LAK on r2SCAN geometries predicts that an H atom (of a hydroxyl; nearest O at 0.986 and 1.79 Å; its O has Zn at 1.94 Å (which has 4 O), In at 2.14 Å (6 O), Zn at 2.14 Å (5 O)) at interstitial H (charge +1; as a hydroxyl; nearest metals In at 2.4 Å, Zn at 2.5 Å, Zn at 2.6 Å, In at 2.6 Å and Ga at 2.7 Å) in InGaZnO₄ in the amorphous phase (remark: such values missed their lab check, which had only other elements; a learned potential made the glass) has a nuclear quadrupole coupling constant C_Q of ²H of 0.226 MHz and an EFG asymmetry parameter η of 0.09.